| Compound | Space group | Case | Functional | Remark | Result |
|---|---|---|---|---|---|
| W2RuNi | Pmm2 | +1% uniaxial strain along [001] | r2SCAN meta-GGA | without LO-TO splitting | top optical phonon 237 cm⁻¹ |
| Fe3CoSn8 | No. 89 | - | r2SCAN meta-GGA | not the ground state | density 8.457 g/cm³; mean distance to the nearest neighbour 2.752 Å; lattice constant a 6.586 Å; lattice constant c 5.324 Å; mean distance from Fe to its 10 nearest neighbours 2.779 Å; mean distance from Co to its 10 nearest neighbours 2.770 Å |
| YAsS2 | Cm | - | DFT-LDA | - | hole mass (harmonic mean over directions) 0.987 m_e |
| Pt3Ag2 | No. 164 | - | LAK | - | calculated band gap 0.0 eV |